Computed values

Q: What does PBEsol give for a Li-on-Co substitution in Ta2Co (I4/mcm, no. 140) (substituted fraction x = 1/8)?
A: The density of states N(E) averaged over approximately EF ± 0.4 eV is 0.942 states/eV per atom.

Q: What does HSE06 give for a Sn-on-Ti substitution (site 2 of 2) in Ni3Ti-type TiPd3 (substituted fraction x = 1/12)?
A: The density of states N(E) averaged over approximately EF ± 0.4 eV is 0.242 states/eV per atom.

Q: What does LDA give for Nb4AlC3 MAX phase?
A: The density of states N(E) averaged over approximately EF ± 0.4 eV is 0.308 states/eV per atom.

Task: estimate the r²SCAN+SOC result for Sb substituting for Ge in Y5Ge3 (P63/mcm) (1 in 12).
Answer: density of states N(E) averaged over approximately EF ± 0.4 eV 0.551 states/eV per atom

Q: What does HSE12s give for a Cd-on-Cu substitution (6-fold site) in LaCu7O12 (Im-3, no. 204) (substituted fraction x = 1/14) (remark: doubtful: the cells may be in different spin or electronic states, so their differences needn't come from the stated change)?
A: The density of states N(E) averaged over approximately EF ± 0.4 eV is 0.135 states/eV per atom.

Task: estimate the GFN1-xTB (tight binding) result for neutral Y on the Mo site in Chevrel-phase YMo6S8 (simulation box of 30 atoms) (remark: doubtful: the average over energy may be far from the value at the Fermi level itself, and can even change the other way).
Answer: density of states N(E) averaged over approximately EF ± 0.4 eV 0.385 states/eV per atom

Task: estimate the r²SCAN+SOC result for Bi substituting for Si (site 8 of 8) in Si4CGe3 (Pmm2) (12.5% Bi).
Answer: density of states N(E) averaged over approximately EF ± 0.4 eV 0.208 states/eV per atom

Task: estimate the r2SCAN result for Ce2Pd4PtGa3 (P-4m2, no. 115) (remark: doubtful: the cells may be in different spin or electronic states, so their differences needn't come from the stated change).
Answer: density of states N(E) averaged over approximately EF ± 0.4 eV 1.067 states/eV per atom, spin polarization near the Fermi level 54.59 % and maximum local spin moment 0.766 μ_B

Task: estimate the LDA result for a Se-on-P substitution in Cr6AlP (Pm-3, no. 200) (substituted fraction x = 1/4).
Answer: density of states N(E) averaged over approximately EF ± 0.4 eV 0.728 states/eV per atom

Q: What does r2SCAN give for Y4SeS4 (P-1)?
A: The density of states N(E) averaged over approximately EF ± 0.4 eV is 0.350 states/eV per atom.

Task: estimate the PBEsol result for an In-on-Ir substitution in Ca2FeIrO6 (C2/m, no. 12) (substituted fraction x = 1/4) (remark: not the ground state).
Answer: density of states N(E) averaged over approximately EF ± 0.4 eV 0.554 states/eV per atom, spin polarization near the Fermi level -35.45 %, net spin magnetic moment per cell 11.98 μ_B and maximum local spin moment 2.110 μ_B

Task: estimate the HSEsol result for Ti3TlC (Pm-3m, no. 221).
Answer: density of states N(E) averaged over approximately EF ± 0.4 eV 0.515 states/eV per atom, Voigt–Reuss–Hill shear modulus 98.85 GPa, Young's modulus (Voigt–Reuss–Hill average) 249.8 GPa, single-crystal elastic constant C11 339.3 GPa, single-crystal elastic constant C12 94.30 GPa and single-crystal elastic constant C44 85.61 GPa

Q: What does HSE06 give for a neutral O vacancy (site 2 of 2) in SrYCr2O8 (I-4m2) (36-atom cell)?
A: The density of states N(E) averaged over approximately EF ± 0.4 eV is 0.106 states/eV per atom, the spin polarization near the Fermi level is 72.79 %, the net spin magnetic moment per cell is 5 μ_B and the maximum local spin moment is 1.514 μ_B.

Task: estimate the PBEsol result for Ta substituting for Ca in CaCu2O3 (Pmmn) (1 in 8).
Answer: density of states N(E) averaged over approximately EF ± 0.4 eV 0.343 states/eV per atom

Task: estimate the r²SCAN+SOC result for YRuAl11 (C2/m, no. 12).
Answer: density of states N(E) averaged over approximately EF ± 0.4 eV 0.388 states/eV per atom

Task: estimate the HSE06 result for an In-on-Sn substitution in Zr5Sn3Si (P6_3/mcm, no. 193) (substituted fraction x = 1/12).
Answer: density of states N(E) averaged over approximately EF ± 0.4 eV 0.489 states/eV per atom